Simulation summary

Formula; Symmetry; Method; Remark; Result; observed
fluorite-type MgH₂; -; r2SCAN meta-GGA; -; "ρ 1.670 g/cm3; mean NN distance 2.041 Å; lattice parameter a 4.713 Å; smallest separation between any magnesium atom and another atom 2.041 Å"; MgH2 (tetragonal, P42/mnm): density = 1.45 g/cm³ (298 K)
PtMoSe3Te; P3m1; MACE-MPA-0 (machine-learned potential); doubtful: it includes the strain energy of another functional's geometry; ΔHf -0.23 eV per atom; -
K₃CdFe₂F₉; P4/mmm; PBE+U; -; "lattice parameter a 4.330 Å; cell length c 12.68 Å"; -
Al₅NP₂As₂; R3m; DFT-LDA; doubtful: it includes the strain energy of another functional's geometry; ΔHf -0.58 eV per atom; -